First-principles data

1. a free-standing (100) film of 6 cation layers cut from polar orthorhombic (Pca21) ZrO2, polar axis c, 1×2 cell, bare, doped with 1 N for O and 1 F for O per 51 Å² cell, dopants in the outermost cation layer: one-shot HSE06 on r2SCAN+rVV10 orbitals and geometries (remark: not checked against measurements) solution energy of N taking up HF and NH₃ and giving off H₂O 0.947 eV per N